Task: estimate the PBEsol ΔSCF on r2SCAN+rVV10 geometries result for a surface W atom (bonded to 10 W, and to C of the adsorbate; level with the adsorbate-free surface's top heavy atom) beside intact adsorbed aniline on clean W(110) (areal coverage of 0.88 per square nanometer) (remark: its lab check passed, but had no case like this).
Answer: W 4f7/2 BE (vs. EF, one-point calibration to experiment) 31.19 eV and XPS chemical shift of W 4f7/2 from the substrate component -0.21 eV